r2SCAN+D3(BJ) gives Se replacing Br in PtCs2Cl2Br2 (space group Pmm2) (1 in 8) a cell spin magnetic moment of 1 μB and a largest on-site spin moment of 0.378 μB. r2SCAN+D3(BJ) gives Sb replacing Te in Mg2TeCl2 (space group R-3m) (14.3% Sb) (remark: doubtful: the moment doesn't fit the electron count, so bands are partly filled on this k-mesh) a cell spin magnetic moment of 0.556 μB and a largest on-site spin moment of 0.139 μB. v2-sregTM predicts that Ta replacing Sn in chalcopyrite-type SnZnSb2 (1 in 8) has a cell spin magnetic moment of 0.996 μB and a largest on-site spin moment of 0.560 μB. r2SCAN meta-GGA gives W replacing In in pyrochlore In2Si2O7 (1 in 8) (remark: doubtful: the moment doesn't fit the electron count, so bands are partly filled on this k-mesh) a cell spin magnetic moment of 1.115 μB and a largest on-site spin moment of 0.641 μB. mTASK predicts that P replacing Se in ScFrSe2 (space group P63/mmc) (1 in 16) has a cell spin magnetic moment of 1 μB and a largest on-site spin moment of 0.329 μB. DFT (PBEsol) gives Fe replacing Mn in MnLi2SiO4 (space group Pmn21) (1 in 4) a cell spin magnetic moment of 19 μB and a largest on-site spin moment of 4.085 μB. GAM gives vanadium replacing Mo in Mo2CaO4 (space group Imma) (1 in 8) a cell spin magnetic moment of 0.925 μB and a largest on-site spin moment of 2.179 μB. r2SCAN meta-GGA predicts that N replacing O (2-fold site) in TiIn2O5 (space group Cmcm) (1 in 30) has a cell spin magnetic moment of 1 μB and a largest on-site spin moment of 0.655 μB. r2SCAN+D3(BJ) predicts that a neutral O vacancy (site 3 of 4) in KH3Cu2S2O10 (space group C2/m) (36-atom cell) has a cell spin magnetic moment of 4 μB and a largest on-site spin moment of 0.716 μB. HSE06 hybrid DFT predicts that P replacing Se in SnK2SeTe (space group P-1) (1 in 6) (remark: doubtful) has a cell spin magnetic moment of 0.000 μB and a largest on-site spin moment of 0.000 μB. r2SCAN meta-GGA predicts that the neutral P vacancy (site 2 of 3) in Al5GaP6 (space group P-4m2) (48-atom cell) (remark: doubtful) has a cell spin magnetic moment of 1 μB. PBEsol+D3 predicts that the neutral F vacancy in LiF (32-atom cell) has a cell spin magnetic moment of 1 μB and a largest on-site spin moment of 0.136 μB. MS1 gives C replacing N in a sheet of ZrNCl (1 in 8) (remark: doubtful: the moment doesn't fit the electron count, so bands are partly filled on this k-mesh) a cell spin magnetic moment of 0.775 μB and a largest on-site spin moment of 0.214 μB. r2SCAN+rVV10 gives Ru replacing Ge in CoFe2Ge (space group F-43m) (1 in 8) (remark: doubtful) a cell spin magnetic moment of 50.06 μB. LDA+SOC gives N substituting for O in Li8PtO6 (space group R-3) (16.7% N) (remark: doubtful: the moment doesn't fit the electron count, so bands are partly filled on this k-mesh) a cell spin magnetic moment of 0.893 μB, a largest on-site spin moment of 0.349 μB and a maximum on-site orbital magnetic moment (absolute value) of 0.083 μB. MS0 gives W substituting for V in BaHfV2O8 (space group P-3m1) (1 in 6) a cell spin magnetic moment of 1 μB and a largest on-site spin moment of 0.225 μB. r2SCAN meta-GGA gives Cu substituting for Mn in MnPtNi2 (space group I-4m2) (1 in 8) (remark: doubtful) a cell spin magnetic moment of 7.724 μB. r2SCAN meta-GGA gives the neutral Br vacancy (site 1 of 2) in SnSrK2Br6 (space group R3) (30-atom cell) a cell spin magnetic moment of 1 μB and a largest on-site spin moment of 0.365 μB. r2SCAN+rVV10 gives Te replacing Se (site 2 of 3) in GaMnLa3Se7 (space group P63) (1 in 28) (remark: not the ground state) a cell spin magnetic moment of 20 μB and a largest on-site spin moment of 4.471 μB. DFT-LDA predicts that a neutral Sc-on-Co antisite in SnCoSc2O6 (space group R3) (40-atom cell) has a cell spin magnetic moment of 8 μB and a largest on-site spin moment of 2.363 μB. DFT-LDA predicts that Br replacing Te (site 1 of 6) in a sheet of BiSc2SbTe6 (1 in 12) (remark: doubtful) has a cell spin magnetic moment of 0.297 μB and a largest on-site spin moment of 0.049 μB. LDA+U predicts that a neutral Cr-on-Zn antisite in Al3CrZn2O8 (space group R-3m) (28-atom cell) has a cell spin magnetic moment of 10 μB and a largest on-site spin moment of 3.748 μB. r2SCAN+rVV10 gives a neutral O interstitial defect in CoPd2Cs2S4 (space group Fmmm) (36-atom cell) a cell spin magnetic moment of 4 μB and a largest on-site spin moment of 1.096 μB. DFT-LDA gives Mg replacing In in InF3 (space group R-3c) (under -1.5% of biaxial strain in the (0001) plane, 1 in 8) a cell spin magnetic moment of 1 μB and a largest on-site spin moment of 0.107 μB.